{"formula": "amorphous In-Ga-Zn-O (In:Ga:Zn = 2:1:2)", "case": "O atom (bonded to 1 In, 1 Ga and 2 Zn; to 1 In and 2 Zn without the defect; 3.21 Å from the defect) at interstitial H (charge +1; as a hydroxyl; nearest metals Zn at 2.4 Å, Zn at 2.5 Å, Zn at 2.5 Å, In at 2.6 Å and In at 3.0 Å)", "xc": "r²SCAN", "remark": "such values missed their lab check; a learned potential made the glass; includes a lasting rearrangement of the glass", "¹⁷O quadrupole coupling C_Q (eQV_zz/h) [MHz]": 3.86, "quadrupole asymmetry parameter η": 0.57}
{"formula": "amorphous GaZnO_x (Ga/Zn = 5/1)", "case": "O atom (bonded to 4 Ga; to 3 Ga without the defect; 3.25 Å from the defect) at interstitial H (charge -1; as a hydroxyl; nearest metals Ga at 2.3 Å, Ga at 2.5 Å, Ga at 2.6 Å, Zn at 2.7 Å and Ga at 2.9 Å)", "xc": "LAK on r2SCAN geometries", "remark": "such values missed their lab check; a learned potential made the glass; metals trap two of the electrons; the sign means little, as η is near 1", "¹⁷O quadrupole coupling C_Q (eQV_zz/h) [MHz]": -3.39}
{"formula": "amorphous Ga₂O₃", "case": "O atom (bonded to 3 Ga; 3.41 Å from the defect) at interstitial H (charge +1; as a hydroxyl; nearest metals Ga at 2.3 Å, Ga at 2.4 Å, Ga at 2.4 Å, Ga at 2.5 Å and Ga at 2.9 Å)", "xc": "HSE06 on r2SCAN geometries", "remark": "such values missed their lab check; a learned potential made the glass", "¹⁷O quadrupole coupling C_Q (eQV_zz/h) [MHz]": 6.15}
{"formula": "amorphous In-Ga-Zn-O (In:Ga:Zn = 3:2:1)", "case": "O atom (bonded to 2 In and 1 Ga at 1.81 to 2.17 Å), defect-free, quenched sample 7", "xc": "r2SCAN with semicore states", "remark": "such values missed their lab check; a learned potential made the glass", "¹⁷O quadrupole coupling C_Q (eQV_zz/h) [MHz]": 5.63}
{"formula": "amorphous InZnO_x (In/Zn = 5/1)", "case": "O atom (bonded to 4 In; 3.56 Å from the defect) at interstitial H (charge +1; as a hydroxyl; nearest metals Zn at 2.5 Å, In at 2.6 Å, In at 2.7 Å, In at 2.9 Å and In at 3.1 Å)", "xc": "LAK on r2SCAN geometries", "remark": "such values missed their lab check; a learned potential made the glass", "¹⁷O quadrupole coupling C_Q (eQV_zz/h) [MHz]": 1.90}
{"formula": "amorphous InGaO_x (In/Ga = 1/5)", "case": "O atom (bonded to 3 Ga; 3.96 Å from the defect) at an O vacancy (charge 0; the missing O was bonded to 1 In and 2 Ga; nearest metals Ga at 1.3 Å, Ga at 1.4 Å, In at 2.6 Å, Ga at 3.3 Å and In at 3.7 Å)", "xc": "r²SCAN", "remark": "such values missed their lab check; a learned potential made the glass", "¹⁷O quadrupole coupling C_Q (eQV_zz/h) [MHz]": 5.64, "quadrupole asymmetry parameter η": 0.59}
{"formula": "amorphous In-Ga-Zn-O (In:Ga:Zn = 1:3:6)", "case": "O atom (bonded to 4 Zn; 3.88 Å from the defect) at an O vacancy (charge +2; the missing O was bonded to 1 In, 1 Ga and 2 Zn; nearest metals Ga at 2.2 Å, Zn at 2.2 Å, Zn at 2.3 Å, In at 2.5 Å and Zn at 2.9 Å)", "xc": "r²SCAN", "remark": "such values missed their lab check; a learned potential made the glass", "¹⁷O quadrupole coupling C_Q (eQV_zz/h) [MHz]": 1.58, "quadrupole asymmetry parameter η": 0.63}
{"formula": "amorphous In-Ga-Zn oxide (In:Ga:Zn = 5:1:6)", "case": "O atom (bonded to 2 In and 2 Zn; to 3 In and 1 Zn without the defect; 3.22 Å from the defect) at interstitial H (charge -1; as a hydroxyl; nearest metals Zn at 2.3 Å, Zn at 2.4 Å, Zn at 2.5 Å, In at 2.9 Å and Zn at 2.9 Å)", "xc": "LAK on r2SCAN geometries", "remark": "such values missed their lab check; a learned potential made the glass; it may ionize in a larger cell; metals trap two of the electrons, and in HSE06 such forms are almost never as stable as charge +1; includes a lasting rearrangement of the glass", "¹⁷O quadrupole coupling C_Q (eQV_zz/h) [MHz]": -2.44}
{"formula": "amorphous InZnO_x (In/Zn = 2/1)", "case": "O atom (bonded to 1 In and 3 Zn at 1.93 to 2.35 Å), defect-free, quenched sample 7", "xc": "LAK on r2SCAN geometries", "remark": "such values missed their lab check; a learned potential made the glass", "¹⁷O quadrupole coupling C_Q (eQV_zz/h) [MHz]": 0.51}
{"formula": "amorphous InZnO_x (In/Zn = 1/3)", "case": "O atom (bonded to 1 In and 3 Zn; 2.59 Å from the defect) at an O vacancy with one H 3.9 Å away (charge -1; as H on metal; the missing O was bonded to 1 In and 3 Zn; the metals nearest to the vacant site are Zn at 1.5 Å, Zn at 1.7 Å, Zn at 1.8 Å, Zn at 2.6 Å and Zn at 2.9 Å)", "xc": "r²SCAN", "remark": "such values missed their lab check; a learned potential made the glass; metals trap two of the electrons, and in HSE06 such forms are almost never as stable as charge +1", "¹⁷O quadrupole coupling C_Q (eQV_zz/h) [MHz]": -2.31, "quadrupole asymmetry parameter η": 0.89}
{"formula": "non-crystalline InGaZnO₄ formed by cooling at 3 kelvin per picosecond", "case": "O atom (bonded to 2 In, 1 Ga and 1 Zn; 3.85 Å from the defect) at an O vacancy with one H 2.4 Å away (charge -1; as H on metal; the missing O was bonded to 2 Ga and 1 Zn; the metals nearest to the vacant site are Zn at 1.4 Å, Ga at 1.4 Å, Ga at 2.0 Å, Zn at 3.4 Å and Zn at 3.7 Å)", "xc": "HSE06 on r2SCAN geometries", "remark": "such values missed their lab check; a learned potential made the glass; it may ionize in a larger cell; metals trap two of the electrons, and in HSE06 such forms are almost never as stable as charge +1", "¹⁷O quadrupole coupling C_Q (eQV_zz/h) [MHz]": 1.93}
{"formula": "amorphous GaZnO_x (Ga/Zn = 1/2)", "case": "O atom (bonded to 1 Ga and 2 Zn; 1.67 Å from the defect) at interstitial H (charge +1; as a hydroxyl; nearest metals Zn at 2.4 Å, Ga at 2.4 Å, Zn at 2.5 Å, Zn at 2.7 Å and Ga at 2.9 Å)", "xc": "LAK on r2SCAN geometries", "remark": "such values missed their lab check; a learned potential made the glass; the sign means little, as η is near 1", "¹⁷O quadrupole coupling C_Q (eQV_zz/h) [MHz]": -2.37}